With r2SCAN, we obtain for Y2Rh5SnSi2 in P4/mbm a lightness (L*) of 74, a CIELAB a* (+ red, − green) of 2, a b* value of 7 and a C* (CIELAB color) of 7. Calculations on Ti3Ta2Nb2 in C2/m with r2SCAN yield a lightness (L*) of 74, a CIELAB a* (+ red, − green) of 5, a b* value of -1 and a C* (CIELAB color) of 5.